Simulation summary

The reaction O-[C3H9Si]* + MoF6 → O-MoF5* + [C3H9Si]F at a full inhibitor layer of (dimethylamino)trimethylsilane (bound by SiMe3(NMe2) + H* → SiC3H9* + C2H7N; 2.8 per nm²), less one molecule per cell, on amorphous SiO2 film surface with an areal OH density of 4.1/nm² (at a gas pressure of 10 Pa, in a 1.45 nm² simulation cell) was studied in transition-state theory on optB88-vdW//r²SCAN+rVV10 (remark: not checked against measurements; an unconfirmed saddle; one patch of a glass that a learned potential made; the slab has a lower form; with estimated vibrations), where its lg(k/s⁻¹) for the reaction starting from the adsorbed state, 400 °C equals -0.7.